Simulation summary

PBEsol run on YInSe3 (space group P21/m), (100) surface, 7.0 Å film finished: CBM depth below vacuum = 3.67 eV
PBEsol run on Rh3Ti, (111)-oriented film, ≈13 Å thick, Rh → Zn substitution at the outermost Rh sites finished: average nearest-neighbor distance ⟨dNN⟩ = 2.540 Å, distance between the outermost atomic planes = 11.12 Å, substituent–host nearest-neighbor distance in the film = 2.676 Å
DD-PBE0 run on ramsdellite TiO2 (space group Pnma), Ca substituting for Ti, 6.25% Ca (remark: doubtful) finished: total spin magnetic moment of the cell = 2 μB
HSE06 run on Bi2Si3O9 (space group P6_3/m), W-for-Si substitution, substituted fraction x = 1/6 finished: substitution energy = 5.18 eV
MACE-MPA-0 (machine-learned potential) run on ordered Hf0.75Zr0.25Fe (space group P4/mmm), Os-for-Fe substitution (next to 4 Hf and 4 Zr), substituted fraction x = 1/16 finished: substitution energy = -0.80 eV
r2SCAN run on Pd9Mg2Ca (space group P4/mmm), In-for-Mg substitution, substituted fraction x = 1/4 finished: lattice constant a = 4.011 Å, length of lattice vector c = 11.95 Å, mean dopant-site bond length (CN = 12) = 2.811 Å, relative change in mean atomic volume = 0.976 %
BEEF-vdW run on CuScOS (space group R-3m) finished: me* = 1.41 m₀
MVS run on Cr2B (space group I4/mcm), (101) surface, 11.4 Å film finished: D(E) averaged from about 0.2 eV below to about 0.2 eV above EF = 0.919 states/eV per atom